First-principles data

Task: estimate the PBE result for inverse Heusler CoMn2Si (remark: doubtful).
Answer: a 5.621 Å

Task: estimate the PBE result for AlIn2P2Sb in I4mm.
Answer: a 3.708 Å, lattice parameter c 20.67 Å, calculated density 5.147 g/cm3, average nearest-neighbor distance 2.623 Å and shortest interatomic contact 2.538 Å

Task: estimate the PBE result for an indium dopant on a germanium site (In_Ge) (next to 1 Ge, 4 Mo, 1 Nb and 4 Si) in MoNbGe2Si2 in Pm (12.5% In).
Answer: a 6.389 Å, b-axis lattice constant 3.430 Å, lattice parameter c 8.797 Å, mean distance between the dopant and its 10 nearest neighbours 2.861 Å and per-atom volume change ΔV/V0 1.976 %

Task: estimate the PBE result for Cl substituting for Se in cubic CoSe2 in Pa-3 (6.25% Cl).
Answer: a 5.850 Å, mean distance between the dopant and its 4 nearest neighbours 2.550 Å and per-atom volume change ΔV/V0 0.154 %

Q: What does r2SCAN give for NbTi2N3 in Pmmm?
A: The a is 3.037 Å, the b-axis lattice constant is 4.308 Å and the lattice parameter c is 9.137 Å.

Task: estimate the PBE result for a zinc dopant on an aluminum site (Zn_Al) (site 2 of 2) in Al4Li9 in P-1 (1 in 8).
Answer: a 4.464 Å, b-axis lattice constant 5.343 Å, lattice parameter c 9.569 Å, mean distance between the dopant and its 14 nearest neighbours 2.934 Å and per-atom volume change ΔV/V0 -0.534 %

Task: estimate the r2SCAN result for a tin dopant on an aluminum site (Sn_Al) in Al2Ru4NbTi in R-3m (1 in 8).
Answer: a 4.335 Å, lattice parameter c 21.23 Å, mean distance between the dopant and its 8 nearest neighbours 2.700 Å and per-atom volume change ΔV/V0 1.323 %

Q: What does PBE give for Zn2SeTe in P3m1?
A: The a is 4.204 Å and the lattice parameter c is 20.67 Å.

Q: What does PBEsol give for a ruthenium dopant on an iron site (Ru_Fe) in NiCo2FeB2 in Cm (1 in 6)?
A: The a is 6.957 Å, the b-axis lattice constant is 4.202 Å, the lattice parameter c is 4.953 Å, the mean distance between the dopant and its 15 nearest neighbours is 2.485 Å and the per-atom volume change ΔV/V0 is 1.264 %.

Task: estimate the r2SCAN result for a tin dopant on an aluminum site (Sn_Al) (12-fold site) in Al11La3 in C2/m (1 in 22).
Answer: a 13.89 Å, b-axis lattice constant 10.14 Å, lattice parameter c 4.457 Å, mean distance between the dopant and its 12 nearest neighbours 3.162 Å and per-atom volume change ΔV/V0 1.477 %

Task: estimate the PBE result for ordered NaTa0.5Nb0.5O3 in Amm2.
Answer: a 5.729 Å, b-axis lattice constant 7.164 Å, lattice parameter c 8.344 Å, calculated density 4.033 g/cm3, average nearest-neighbor distance 1.971 Å and mean bond length at the Na site for 4-fold coordination 2.308 Å

Q: What does PBEsol give for NbTiH4 in R-3m?
A: The a is 3.149 Å and the lattice parameter c is 15.40 Å.

Task: estimate the r2SCAN result for N substituting for O (next to 2 Ca and 2 Zn) in CaZn3O4 in Amm2 (25% N).
Answer: a 3.329 Å, b-axis lattice constant 7.938 Å, lattice parameter c 8.534 Å, mean distance between the dopant and its 4 nearest neighbours 2.082 Å and per-atom volume change ΔV/V0 2.843 %

Task: estimate the PBE result for a cadmium dopant on a gallium site (Cd_Ga) (next to 4 Ga and 8 Ta) in Ga3Ta2 in P4/m (1 in 18).
Answer: a 6.351 Å, lattice parameter c 4.140 Å, mean distance between the dopant and its 12 nearest neighbours 2.920 Å and per-atom volume change ΔV/V0 0.784 %

Q: What does PBE give for a tellurium dopant on an antimony site (Te_Sb) (site 1 of 3) in Al7As4Sb3 in R3m (1 in 9)?
A: The a is 4.214 Å, the lattice parameter c is 72.02 Å, the mean distance between the dopant and its 4 nearest neighbours is 2.737 Å and the per-atom volume change ΔV/V0 is 0.243 %.

Q: What does PBEsol give for an iodine dopant on a tellurium site (I_Te) in PbSnTe2 in R-3m (1 in 14)?
A: The a is 4.559 Å, the lattice parameter c is 21.71 Å, the mean distance between the dopant and its 6 nearest neighbours is 3.352 Å and the per-atom volume change ΔV/V0 is 0.917 %.